Li₃Zn₂Be₂Al₃S₁₀ in I-42d, no. 122 was studied in r2SCAN, where its single-particle level of the hole polaron measured from the VBM equals 0.94 eV and its STH binding energy equals 0.15 eV.

Within r2SCAN, SrCaBiTaO₆ in R3, no. 146 is found to have a single-particle level of the hole polaron measured from the VBM of 1.30 eV and a STH binding energy of 0.45 eV.